| Crystal | Symmetry | Case | Theory | Remark | Result |
|---|---|---|---|---|---|
| rhombohedral CdZnSe$_2$ | R3m | biaxially strained by +3% in the (0001) plane | DFT-PBEsol | - | strain-induced change in total energy 12.61 meV per atom; direction-averaged in-plane stress σ$_{ip}$ (positive for tension) 2.727 GPa |
| aluminum antimonide | - | (110)-plane biaxial strain: +3%, cell clamped out of plane | PET-MAD-S 1.6 (machine-learned potential) | - | strain-induced change in total energy 19.58 meV per atom; direction-averaged in-plane stress σ$_{ip}$ (positive for tension) 3.337 GPa |
| hexagonal TiMoSe$_2$S$_2$ | P-6m2 | biaxially strained by -2% in the (0001) plane | GFN1-xTB (tight binding) | doubtful: it relaxed to a cell whose proportions differ from the given one's by over 8% | strain-induced change in total energy 6.967 meV per atom; direction-averaged in-plane stress σ$_{ip}$ (positive for tension) -3.165 GPa |
| monoclinic Cu$_2$In$_2$Se$_3$S | C2 | +0.8% [010] uniaxial strain | SevenNet-l3i5+D3(BJ) (machine-learned potential) | - | strain-induced change in total energy 0.147 meV per atom; applied uniaxial stress (σ > 0 for tension) 0.247 GPa |